crystal  functional  remark  harmonic heat capacity (100 K) [J/(g K)]  harmonic heat capacity (150 K) [J/(g K)]  harmonic heat capacity (200 K) [J/(g K)]  harmonic heat capacity (250 K) [J/(g K)]  harmonic heat capacity (300 K) [J/(g K)]  harmonic heat capacity (400 K) [J/(g K)]
amorphous As30Te56Se14  r²SCAN+rVV10  a learned potential made the glass  0.187  0.211  0.222  0.227  0.230  0.233